Crystal; Space group; System; Method; Remark; Result; measured
vertical BiOI/GaGeTe heterostructure of monolayers; -; -; r2SCAN+rVV10; -; dipole-induced potential step at the interface -0.015 eV; -
alpha-magnesium pyrovanadate; -; vanadium vacancy, at (0.36, 0.74, 0.03), Wyckoff 4e, for the growth condition that minimizes the defect's E_f; r2SCAN with HSE06 band edges; further charges may be stable; E_form at the VBM (q = +3) 2.16 eV; -
Er; P63/mmc; -; DFT-HSE06; 4f moments left out; Er spin moment 0.38 μB; ordered moment 9 μB (hcp, for Er, neutron diffraction)
Hf2Fe2Si2C; #12; -; r2SCAN with spin–orbit coupling; -; "magnetic anisotropy constant K 0.27 MJ/m³; magnetocrystalline anisotropy energy 0.077 meV per magnetic atom"; -
Cmcm Pd3S(001) on F-43m AlSb(110); -; -; r2SCAN+rVV10; -; interfacial dipole shift 0.72 eV; -
SrAu2F8; I422; 197Au Mössbauer spectrum; DFT-r2SCAN; -; "quadrupolar splitting for Au -2.40 mm/s; electric field gradient V_zz at Au -22.7 ×10²¹ V/m²; η_Q(Au) 0.03"; -
Sr6SnO8; #225; Mn at the Sn position, growth conditions giving the lowest defect formation energy; r2SCAN with HSE06 band edges; further charges may be stable; formation energy ΔE_f with the Fermi level at the center of the bandgap 1.09 eV; -
Sb(0001) on NaCl(001) (rock salt structure); -; -; r2SCAN+rVV10; -; interfacial distance 3.28 Å; -
amorphous InGaZnO (atomic ratio In:Ga:Zn:O = 14.3:14.3:14.3:57.1); -; Nb atom occupying an In site (Nb_In); DFT-HSE06; "this method failed its lab check; a learned potential made the glass; only 2 of 6 sites gave a value"; site-to-site spread (1σ) of the (+2/0) transition level above the valence band maximum 0.30 eV; -
ScAlO3 perovskite; Pnma; Sc on Al's site, in the growth that favours it most; r2SCAN with HSE06 band edges; -; formation energy ΔE_f with the Fermi level at the center of the bandgap 1.14 eV; -
melt-quenched amorphous (Bi2O3)0.429(BaO)0.571; -; -; DFT-r2SCAN; a learned potential made the glass; static k value 17.899; -
K3Ho3NpS8; #166; -; r2SCAN+rVV10; 4f levels left out; DFT+SOC formation energy -2.120 eV atom⁻¹; -
CaFe12B6; #166; -; r2SCAN with spin–orbit coupling; -; "orbital moment μ_L of Ca for spins parallel to the c axis -0.001 μB; orbital moment μ_L of B for spins parallel to the c axis -0.002 μB; orbital moment μ_L of Ca for spins parallel to the a axis -0.003 μB; orbital moment μ_L of B for spins parallel to the a axis -0.003 μB"; -
In0.625Ga0.375P0.5Sb0.5/In0.8125Ga0.1875P0.6875Sb0.3125 interface, (110) orientation, at the in-plane lattice constant of GaSb; -; -; HSE06 with spin–orbit coupling; -; "CBO (In0.8125Ga0.1875P0.6875Sb0.3125 − In0.625Ga0.375P0.5Sb0.5) -0.186 eV; computed energy gap of In0.8125Ga0.1875P0.6875Sb0.3125 0.460 eV"; -
Ca2IrAg; #123; -; DFT-r2SCAN; -; "magnitude of the Ir quadrupole coupling constant 266 MHz; highest Ir NQR frequency 133 MHz"; -
Sc3Ga5O12; Ia-3d; O vacancy; r2SCAN with HSE06 band edges; further charges may be stable; "zero-phonon line (ZPL) for hole capture at q = 0 2.85 eV; Franck-Condon shift d_FC for capture of a hole by a center of charge 0 1.24 eV; average phonon energy ⟨ħω⟩ for hole trapping at a defect of charge 0 49 meV; HR factor S, lower limit (h⁺ capture, charge state 0) 25.0; crossing-point barrier for nonradiative multiphonon hole capture by the center in charge state 0 0.53 eV; luminescence peak if a centre of charge 0 captures a hole radiatively 1.62 eV"; -